Simulation summary

CsCl-type PdCa by DFT (PBEsol) (remark: doubtful) => Fermi-surface average of vF 4.528 10⁵ m/s
B2 WMo (space group Pm-3m) by revPBE (remark: doubtful) => Fermi-surface average of vF 5.648 10⁵ m/s
B2 IrAl (space group Pm-3m, #221) by optB86b-vdW => Fermi-surface average of vF 4.397 10⁵ m/s, Drude plasma energy ħω_p averaged over directions 4.408 eV, product of resistivity and electron mean free path, averaged over directions 22.77 10⁻¹⁶ Ω m²
HfAu2Al (space group Fm-3m, #225) by DFT-LDA (remark: doubtful) => Fermi-surface average of vF 7.974 10⁵ m/s
hcp Cd (space group P63/mmc, #194) by RPBE+D3 => Fermi-surface average of vF 11.83 10⁵ m/s
L11 PtCu (space group R-3m), +3% biaxial strain in the (0001) plane by DFT (r2SCAN) => Fermi-surface average of vF 6.731 10⁵ m/s, Drude plasma energy ħω_p averaged over directions 6.667 eV, ab-plane unscreened plasma frequency 7.482 eV, bare c-axis plasma frequency ωp,c 4.624 eV, product of resistivity and electron mean free path, averaged over directions 8.742 10⁻¹⁶ Ω m², basal-plane resistivity scaling figure of merit (ρ0λ) 6.893 10⁻¹⁶ Ω m²
AgAl3 (space group Cmmm) by DFT (PBEsol) (remark: doubtful) => Fermi-surface average of vF 10.60 10⁵ m/s
WSi (space group Pm-3m, #221) by DFT (r2SCAN) (remark: doubtful) => Fermi-surface average of vF 4.685 10⁵ m/s